Calculated properties

crystal  symmetry  theory  volume [Å³ per atom]
Li2ZrTe3  C2/m  DFT-r2SCAN  26